Calculated properties

intermetallic Hf2MoRe3 (space group P63/mmc, #194); PBE; elastic shear modulus: 66 GPa; elastic modulus: 181 GPa